{"formula": "Mg₃ZnSe₃S", "sg": "Cm", "xc": "PET-OMAD-S (machine-learned potential)", "energy of mixing from Mg3ZnSe4 and Mg3ZnS4 in the Cm structure [meV/atom]": 6.409}